[DFT (PBE)] IrCuAl (C2/m), external pressure of 2 GPa: cell volume per atom = 13.4 Å3/atom
[DFT (PBEsol)] MgHg2PbS4 (P3m1): cell volume per atom = 26.7 Å3/atom